Simulation summary

Within PBEsol ΔSCF on r2SCAN+rVV10 geometries, a surface Al atom (bonded to 5 O; 3.0 Å below the adsorbate-free surface's top heavy atom) beside reacted InMe3 (split into C2H6In (on O) and CH3 (on Al)) on clean amorphous Al₂O₃ surface (coverage 0.90 per nm²) (remark: its lab check passed, but had no case like this; one small patch, and a learned potential made the glass; its calibration, in a metal, may not carry over; other products may be lower) is found to have an Al 2p3/2 core-level binding energy (CLBE, from the surface's pre-adsorption vacuum level, aligned to one measured peak) of 79.78 eV.